orthorhombic NaO2Cl (space group Cmcm)
functional: SevenNet-0 (machine-learned potential)
remark: doubtful: it relaxed to a cell whose proportions differ from the given one's by over 8%
Hill-averaged shear modulus G_H: 7.73 GPa
Hill-averaged Young's modulus: 20.99 GPa
isotropic Poisson ratio (VRH): 0.357
longitudinal wave speed c_L in a polycrystal: 4.031 km s⁻¹
transverse sound velocity v_t of the polycrystalline aggregate: 1.900 km s⁻¹
θ_D^el: 245.1 K